Simulation summary

crystal & symmetry & theory & bulk modulus [GPa] \\
\hline
Mg3Ni2Ga & Fd-3m & r²SCAN & 87 \\